Simulation summary

We ran SevenNet-0 (machine-learned potential) on TiVGe2Si2 (C2) and found that its cell volume per atom is 14 Å^3/atom.
When BiSb5Te9 (Cm) is calculated with r2SCAN+D3(BJ), the cell volume per atom is 33 Å^3/atom.
When ordered In0.5Al0.5Sb (P3m1) is calculated with optB88-vdW, the cell volume per atom is 33 Å^3/atom.
When W2MoS3Se3 (Cm) is calculated with MACE-MPA-0+D3(BJ) (machine-learned potential), the cell volume per atom is 19 Å^3/atom.
When WAu3 (Fm-3m) is calculated with EAM (force field), the cell volume per atom is 17 Å^3/atom.
We ran PBEsol on ordered Ta0.5Nb0.5C (C2/m) and found that its cell volume per atom is 11 Å^3/atom.
When RuPdGeSi (P2_1) is calculated with r2SCAN, the cell volume per atom is 14 Å^3/atom.
When ReMo2O9 (P-3m1) is calculated with r2SCAN, the cell volume per atom is 14 Å^3/atom.
When ZrHf2C2N (C2) is calculated with MACE-MPA-0 (machine-learned potential), the cell volume per atom is 12 Å^3/atom.
When Ca2ZrTiO6 (Fm-3m) is calculated with SevenNet-0 (machine-learned potential), the cell volume per atom is 13 Å^3/atom.
When Ag3PdZn4 (R-3m) is calculated with PBE, the cell volume per atom is 16 Å^3/atom.
We ran PBE on ordered Hf0.5Ti0.5O2 (Pmn2_1) and found that its cell volume per atom is 12 Å^3/atom.